First-principles data

Compound, Space group, System, Theory, Result
monoclinic Pd6ZnIn5, "C2/m, no. 12", "substitutional silver impurity at the palladium site (next to 7 In, 6 Pd and 1 Zn), 1 in 12", r2SCAN, lattice parameter a 7.968 Å; b-axis length 13.73 Å; lattice parameter c 4.567 Å; average distance from the impurity site to the 14 nearest atoms 3.020 Å; lattice volume change on a per-atom basis 1.024 %
CsKS, Pnma, -, optB88-vdW, me* 0.29 m₀